Calculated properties

HSE06 predicts that Li2PbSe3 [Imm2] has a lowest optical phonon at the zone centre (negative if imaginary) of 48.23 cm⁻¹.
LDA predicts that ε-indium monoselenide [P-6m2] (uniaxially strained by +1.6% along [0001]) has a lowest optical phonon at the zone centre (negative if imaginary) of 15.05 cm⁻¹.
r²SCAN+rVV10 predicts that MnNi3Ga2 [P-3m1] (under biaxial strain of -0.75% in the (0001) plane) has a volume of 11.8 Å³ per atom.
LDA+SOC predicts that ZrAuInSn [Pmmm] (remark: doubtful: it includes the strain energy of another functional's geometry) has an energy of formation of -0.43 eV per atom.
PET-OMat-S (machine-learned potential) predicts that Ba2Rh2Zn [Immm] has a bulk modulus of 40 GPa.
HSE06+D3(BJ) predicts that AlClIBr [P1] has an energy of formation of -1.39 eV per atom.
LDA predicts that Sc3CoAl4 [Im-3m] has a net moment of 0.09 μB per atom.
PET-OMat-S (machine-learned potential) predicts that ordered Sr0.5Ca0.5Sb2 [P-1] (under biaxial strain of +0.5% in the (001) plane) has a lowest optical phonon at the zone centre (negative if imaginary) of 34.81 cm⁻¹.
PBEsol+DMFT predicts that NbAl2C2 [R-3m] has a largest lasting moment of a d shell in the paramagnet of 0.067 μB, a largest instantaneous moment of a d shell of 1.659 μB and a mass enhancement of the quasiparticles of 1.046.
HSE06 predicts that WPtAg [P4/nmm] (+1.2% biaxial strain in the (001) plane) has a volume of 16.2 Å³ per atom.
GW (G₀W₀@r²SCAN) predicts that InGaAlSb3 [C222_1] has a theoretical smallest direct gap of 1.119 eV.
HISS gives MgZr2Rh [P4mm] a lowest optical phonon at the zone centre (negative if imaginary) of 129.8 cm⁻¹.
HSE06+D3(BJ) gives Pt3S5O [R3] a bulk modulus of 67 GPa.
In the lab, YSb (Fm-3m) shows a bulk modulus of 66 GPa (NaCl type). LDA gives rock-salt YSb [Fm-3m] a bulk modulus of 69 GPa.
MACE-MPA-0 (machine-learned potential) gives In2Sc3N5 [R3m] a volume of 15.3 Å³ per atom.
MACE-MPA-0 (machine-learned potential) predicts that La4NiIn3 [Pmm2] has a lowest optical phonon at the zone centre (negative if imaginary) of 26.62 cm⁻¹.
PBEsol gives ordered Cd0.25Zn0.75Se0.5Te0.5 [R3m] (uniaxially strained by +2.25% along [11-20], zero transverse strain) an energy relative to the unstrained cell of 3.304 meV/atom and a uniaxial stress, positive in tension of 1.752 GPa.
SevenNet-0 (machine-learned potential) predicts that CdCuOS [P4/nmm] (under biaxial strain of +1.5% in the (100) plane) has an energy relative to the unstrained cell of 2.468 meV/atom and a mean in-plane stress, positive in tension of 1.667 GPa.
SevenNet-0 (machine-learned potential) gives Ta2NbRu6Pt3 [C2/m] (remark: without LO-TO splitting) a top optical phonon of 188 cm⁻¹.
r²SCAN predicts that LuAgSSe [R-3m] (under biaxial strain of -3% in the (11-20) plane) has a static permittivity of 20.1.
WC gives TlSbF4 [C2] a theoretical smallest direct gap of 3.942 eV.
HSE06 predicts that TiMoN [P4/nmm] has a lowest optical phonon at the zone centre (negative if imaginary) of 146.6 cm⁻¹.
r²SCAN gives Ag2HgGeSSe3 [Cm] (under biaxial strain of +0.5% in the (001) plane) (remark: without LO-TO splitting) a top optical phonon of 353 cm⁻¹.
PBEsol gives Ba3Ti2O7 [Fmm2] (-2.25% uniaxial strain along [010]) (remark: without LO-TO splitting) a top optical phonon of 654 cm⁻¹.
r²SCAN predicts that NiV [Pm-3m] has a volume of 12.4 Å³ per atom.
AM05 gives MnFeAl3 [Cmcm] (remark: doubtful: it includes the strain energy of another functional's geometry) an energy of mixing from Fe2Al3 and Mn2Al3 in the I4/mmm structure of 17.85 meV/atom.
r²SCAN predicts that KInSe [Cmcm] has a density of 4.429 g/cm³, a mean distance to the nearest neighbour of 3.227 Å, a lattice constant a of 5.527 Å, a lattice constant b of 9.556 Å, a lattice constant c of 6.612 Å and a mean distance from the In site to its 2 nearest neighbours of 3.306 Å.
r²SCAN predicts that ZrTiSn [P4/nmm] has a resistivity times mean free path, ρλ (along c) of 51.84 10⁻¹⁶ Ω m².
LDA predicts that Rb2KAt3 [P-3m1] has a mean electron mass of 0.24 electron masses.
PET-OMAD-S (machine-learned potential) predicts that SrMgCu2Ag2 [P-3m1] (lattice fixed to that of SrMgCu2Zn2) (remark: without LO-TO splitting) has a top optical phonon of 241 cm⁻¹.
r²SCAN+rVV10 gives MnHfN2 [P3m1] (lattice fixed to that of ZnHfN2) a net moment of 1.24 μB per atom.
PET-MAD-S 1.6 (machine-learned potential) predicts that YScCu2 [P4/mmm] has an elastic constant C44 of 33.52 GPa, a Poisson's ratio (Hill average) of 0.298, a longitudinal speed of sound in a polycrystal of 4.642 km/s, a transverse speed of sound in a polycrystal of 2.490 km/s and an elastic Debye temperature of 311.2 K.